Computed values

crystal, space group, case, theory, moment within spheres of topmost atoms (Mn) [μB]
CuMn2O4, I41/amd, "(101) surface, ending in half a plane of Mn over Cu", r²SCAN, 3.75